Calculations on AlH(CH₃)₂* → AlH(CH₃)* + CH₃* over NiAl(110) terminated by Al and Ni, acac precoverage 2.4 nm⁻² (1.64 nm² cell, acac: acetylacetonate) with rev-vdW-DF2 (remark: this method missed its lab check on clean surfaces' barriers; the clean surface's cell may differ in width) yield a transition-state destabilisation relative to the clean surface, both energies referenced to the gas (positive = less stable) of 0.18 eV. With rev-vdW-DF2, we obtain for the dissociation of adsorbed HCOOH into adsorbed HCO and adsorbed OH on Mo(110) bearing 2.3 acetylacetonate ligands per nm² (1.75 nm² cell, acac: acetylacetonate) (remark: this method missed its lab check on clean surfaces' barriers; the layer has a lower arrangement that the search missed; the clean surface's cell may differ in width) a transition-state destabilisation relative to the clean surface, both energies referenced to the gas (positive = less stable) of 0.87 eV. With RPBE//rev-vdW-DF2, we obtain for the decomposition of surface-bound CF₃CHO to surface-bound CF₃CO and H on Ir(111) with 3.9 coadsorbed N atoms per nm² (1.03 nm² cell) (remark: the clean surface's value is doubtful) a transition-state destabilisation relative to the clean surface, both energies referenced to the gas (positive = less stable) of 0.42 eV. With rev-vdW-DF2, we obtain for H abstraction from adsorbed Ru(chd)(CO)₃, giving Ru(cyclo[CH₂CHCHCHCHCH])(CO)₃* and H*, on ruthenium(10-15) bearing a NH precoverage of 5.9 nm⁻² (1.69 nm² cell, chd: 1,3-cyclohexadiene) (remark: this method missed its lab check on clean surfaces' barriers; the layer rearranges into a higher form than its reference, and a lower one may exist; the search may have missed a lower arrangement of the layer; the clean surface was searched harder than the layer; DFT didn't follow the whole path; it binds differently on the clean surface) a transition-state destabilisation relative to the clean surface, both energies referenced to the gas (positive = less stable) of 1.87 eV. Calculations on the reaction SiHCl3* → SiHCl2* + Cl* on Si-terminated tetragonal MoSi2(112) precovered with 6.5 Br per nm² (1.24 nm² cell) with optB88-vdW//rev-vdW-DF2 (remark: the same calculation in rev-vdW-DF2 missed its lab check on clean surfaces' barriers; the layer has a lower arrangement that the search missed; the barrier may be too high, as the path starts above the reactants' lowest state; the surface itself rearranges; counts from the reactant's rearranged layer; the top may be too high, as its layer is in a higher form than the reactant's; it binds differently on the clean surface) yield a transition-state destabilisation relative to the clean surface, both energies referenced to the gas (positive = less stable) of 1.72 eV. Calculations on PtF₆* scission to PtF₅* + F* on Si-terminated PtSi (011) (axis convention b < a < c) precovered by 2.5 H nm⁻² (1.58 nm² cell) with rev-vdW-DF2 (remark: this method missed its lab check on clean surfaces' barriers; the clean surface's value is doubtful; further bonds break past the saddle) yield a transition-state destabilisation relative to the clean surface, both energies referenced to the gas (positive = less stable) of -0.03 eV. With optB88-vdW//rev-vdW-DF2, we obtain for the reaction AlH(CH3)2* → Al(CH3)2* + H* on Al/Sc-terminated Al3Sc(111) precovered with 4.3 N(CH3)2 per nm² (1.16 nm² cell) (remark: the same calculation in rev-vdW-DF2 missed its lab check on clean surfaces' barriers; it binds differently on the clean surface) a transition-state destabilisation relative to the clean surface, both energies referenced to the gas (positive = less stable) of 0.20 eV. Calculations on the reaction Co(acac)3* → Co(CH3C(O)CHC(CH2)O)(acac)2* + H* on Si-terminated CoSi2(111) precovered with 2.0 acac per nm² (1.49 nm² cell, acac: acetylacetonate) with RPBE//rev-vdW-DF2 (remark: it binds differently on the clean surface) yield a transition-state destabilisation relative to the clean surface, both energies referenced to the gas (positive = less stable) of 0.07 eV. Calculations on the dissociation of adsorbed N₂H₄ into adsorbed NH₂NH and H on Rh(111) at an EtCp precoverage of 1.9 nm⁻² (1.57 nm² cell) with optB88-vdW//rev-vdW-DF2 (remark: the same calculation in rev-vdW-DF2 missed its lab check on clean surfaces' barriers; the clean surface's cell may differ in width) yield a transition-state destabilisation relative to the clean surface, both energies referenced to the gas (positive = less stable) of 0.39 eV. With RPBE//rev-vdW-DF2, we obtain for the reaction MoBr4* + H* → MoBr3* + HBr* on Si-terminated Mo3Si(110) precovered with 14.8 H per nm² (1.35 nm² cell) (remark: the barrier may be too high, as the path starts above the reactants' lowest state; the layer rearranges into a higher form than its reference, and a lower one may exist; the clean surface's value is doubtful) a transition-state destabilisation relative to the clean surface, both energies referenced to the gas (positive = less stable) of 1.52 eV. Calculations on the dissociation of adsorbed TiBr₄ into adsorbed TiBr₃ and Br on the H-covered, Al-terminated Al₃Ti(110) surface (17.1 H nm⁻²) (1.4 nm² cell) with RPBE//rev-vdW-DF2 (remark: the layer rearranges into a higher form than its reference, and a lower one may exist; the search may have missed a lower arrangement of the layer; it binds differently on the clean surface; the clean surface's value is doubtful) yield a transition-state destabilisation relative to the clean surface, both energies referenced to the gas (positive = less stable) of 1.28 eV. With rev-vdW-DF2, we obtain for the reaction SiH4* + F* → SiH3* + HF* on Ru/Si-terminated CsCl-type RuSi(110) precovered with 12.3 F per nm² (0.97 nm² cell) (remark: this method missed its lab check on clean surfaces' barriers; the layer has a lower arrangement that the search missed; the surface itself rearranges; the layer rearranges into a lower form than its reference; may include a further rebuilding of the surface; it binds differently on the clean surface) a transition-state destabilisation relative to the clean surface, both energies referenced to the gas (positive = less stable) of 1.85 eV. Calculations on the elementary step AlH(CH₃)₂* → Al(CH₃)₂* + H* on RhAl(110) (Al/Rh termination, Rh precoverage 15.8 nm⁻²) (1.01 nm² cell) with optB88-vdW//rev-vdW-DF2 (remark: the same calculation in rev-vdW-DF2 missed its lab check on clean surfaces' barriers; the clean surface was searched harder than the layer; the clean surface's value is doubtful; the top lies below the separated reactants or products) yield a transition-state destabilisation relative to the clean surface, both energies referenced to the gas (positive = less stable) of -0.79 eV. With RPBE//rev-vdW-DF2, we obtain for the reaction Cu(Me-amd)* → Cu* + Me-amd* on Al-terminated θ-CuAl2(001) precovered with 2.7 CH3CH(CH2)CH3 per nm² (1.46 nm² cell, Me-amd: N,N'-dimethylacetamidinate) (remark: the saddle has no imaginary mode on a rigid slab; the surface itself rearranges; the search may have missed a lower arrangement of the layer; the clean surface was searched harder than the layer) a transition-state destabilisation relative to the clean surface, both energies referenced to the gas (positive = less stable) of 0.86 eV. With rev-vdW-DF2, we obtain for the decomposition of surface-bound Si₂H₆ to surface-bound SiH₃SiH₂ and H on Si-terminated IrSi(011) (b < a < c) bearing an Si precoverage of 7.6 per nm² (1.57 nm² cell) (remark: this method missed its lab check on clean surfaces' barriers; it binds differently on the clean surface) a transition-state destabilisation relative to the clean surface, both energies referenced to the gas (positive = less stable) of -0.09 eV. Calculations on the reaction Si₂Cl₆* → 2 SiCl₃* on Si-terminated C54-TiSi₂(111) precovered with 1.7 C₆H₆ per nm² (1.82 nm² cell) with optB88-vdW//rev-vdW-DF2 (remark: the same calculation in rev-vdW-DF2 missed its lab check on clean surfaces' barriers; only an estimate, as no saddle converged; the clean surface's cell may differ in width; the clean surface's value is doubtful) yield a transition-state destabilisation relative to the clean surface, both energies referenced to the gas (positive = less stable) of -0.62 eV. With optB88-vdW//rev-vdW-DF2, we obtain for Si₂H₆* → SiH₃SiH₂* + H* on Co/Si-terminated CoSi(100) with 2.6 acac per nm² (1.56 nm² cell, acac: acetylacetonate) (remark: the same calculation in rev-vdW-DF2 missed its lab check on clean surfaces' barriers; the clean surface's cell may differ in width) a transition-state destabilisation relative to the clean surface, both energies referenced to the gas (positive = less stable) of 1.47 eV. With RPBE//rev-vdW-DF2, we obtain for the reaction SiH3N(CH3)2* → N(CH3)2* + SiH3* on Si-terminated tetragonal WSi2(112) precovered with 6.4 Br per nm² (1.24 nm² cell) (remark: the layer has a lower arrangement that the search missed; the surface itself rearranges; it binds differently on the clean surface) a transition-state destabilisation relative to the clean surface, both energies referenced to the gas (positive = less stable) of 3.16 eV. With RPBE//rev-vdW-DF2, we obtain for the reaction Ni(CH2CHCH2)(Cp)* → Ni(Cp)* + CH2CHCH2* on Si-terminated NiSi2(111) precovered with 5.2 I per nm² (1.15 nm² cell) (remark: it binds differently on the clean surface) a transition-state destabilisation relative to the clean surface, both energies referenced to the gas (positive = less stable) of 1.29 eV. With RPBE//rev-vdW-DF2, we obtain for the reaction C2* → 2 C* on Al/Co-terminated CoAl(110) precovered with 14.3 Al per nm² (0.91 nm² cell) (remark: the barrier may be too high, as the path starts above the reactants' lowest state; the surface itself rearranges) a transition-state destabilisation relative to the clean surface, both energies referenced to the gas (positive = less stable) of -0.19 eV. Calculations on the reaction Ni(dmap)2* → Ni(CH3N(CH3)CH2C(CH3)O)(dmap)* + H* on Ni/Si-terminated NiSi(111) precovered with 2.6 N(CH3)2 per nm² (1.54 nm² cell, dmap: 1-dimethylamino-2-propoxide) with r2SCAN+rVV10//rev-vdW-DF2 (remark: the same calculation in rev-vdW-DF2 missed its lab check on clean surfaces' barriers; the layer rearranges into a higher form than its reference, and a lower one may exist; a lower path, on which other bonds change too, may exist; the clean surface was searched harder than the layer) yield a transition-state destabilisation relative to the clean surface, both energies referenced to the gas (positive = less stable) of 2.32 eV. With RPBE//rev-vdW-DF2, we obtain for the reaction Ni(CH2CHCH2)2* → Ni(CH2CHCH2)* + CH2CHCH2* on Ni-terminated δ-Ni2Si(100) (axes b < a < c) precovered with 5.7 Cl per nm² (1.05 nm² cell) (remark: the saddle has no imaginary mode on a rigid slab; close to its periodic image, so may depend on the cell's size; it binds differently on the clean surface) a transition-state destabilisation relative to the clean surface, both energies referenced to the gas (positive = less stable) of 2.32 eV. Calculations on Cl loss from SiH₃Cl* to give SiH₃* and Cl* on the Si-terminated (10-12) facet of TaSi₂ already carrying 11.8 Si adatoms per nm² (1.53 nm² cell) with RPBE//rev-vdW-DF2 (remark: it binds differently on the clean surface) yield a transition-state destabilisation relative to the clean surface, both energies referenced to the gas (positive = less stable) of 0.72 eV.